First-principles data

formula & space group & case & theory & N(E) within ~0.4 eV of E$_F$ [states/eV per atom] \\
\hline
Ca3 Rh1 Zn3 & No. 2 & neutral point defect $\mathrm{V_{Zn}}$ (7-fold site), 28-atom cell & DFT (r2SCAN) & 0.569 \\
NaAuGe & Imm2 & Zn substituting for Au, 1 in 8 & DFT (PBEsol) & 0.248 \\
SrAl3Si & I4mm & Sb substituting for Si, 1 in 5 & r²SCAN+SOC & 0.389 \\
Nb4 Ta3 Zr1 & No. 123 & - & DFT (r2SCAN) & 1.434 \\
Al3 Co1 Ni3 Pt1 & No. 6 & - & MS0 & 0.576 \\
Ba1 Ni3 Zn2 & No. 191 & neutral point defect $\mathrm{V_{Zn}}$, 36-atom cell & MS-PBEl & 0.536 \\
S4 V3 & No. 176 & point defect $\mathrm{N_{S}}$ (4-fold site), 1 in 16 & DFT (r2SCAN) & 0.480 \\
LiRaAgAs2 & I-4m2 & Sb substituting for As, 1 in 10 & r²SCAN+SOC & 0.179 \\